Computed values

Crystal, Symmetry, Case, Method, Electron affinity (EA) [eV]
In4AlP2As3, Cm, "(010) surface, 8.4 Å film", r2SCAN meta-GGA, 3.84